{"compound": "RbAgAlF6", "space_group": "#5", "system": "using the RbAgGaF6 cell parameters", "method": "HSE06", "remark": "doubtful: the average over energy may be far from the value at the Fermi level itself, and can even change the other way", "average DOS within approximately ±0.2 eV of the Fermi level [states/eV per atom]": 0.550}
{"compound": "MnCo2Sn", "space_group": "Fm-3m", "system": "+1.12% shear strain between [110] and [001]", "method": "PBEsol+SOC", "average DOS within approximately ±0.2 eV of the Fermi level [states/eV per atom]": 0.334, "largest local spin magnetic moment μ_spin [μ_B]": 3.166, "largest absolute orbital contribution to an atom's magnetic moment [μ_B]": 0.035, "observed": "unstrained MnCo2Sn (L2_1, Fm-3m): ordered moment = 3.6 μB (for Mn)"}
{"compound": "ZrRuFePb", "space_group": "#216", "method": "PBEsol", "average DOS within approximately ±0.2 eV of the Fermi level [states/eV per atom]": 0.263, "mean magnitude of the group velocity on the Fermi surface [10⁵ m/s]": 2.168, "Voigt–Reuss–Hill shear modulus [GPa]": 85.95, "Young's modulus (Voigt–Reuss–Hill average) [GPa]": 223.5, "elastic constant C11 [GPa]": 296.1, "elastic constant C12 [GPa]": 131.7}
{"compound": "Ta2V", "space_group": "I4/mmm", "method": "MS-PBEl", "average DOS within approximately ±0.2 eV of the Fermi level [states/eV per atom]": 1.514, "mean magnitude of the group velocity on the Fermi surface [10⁵ m/s]": 4.009}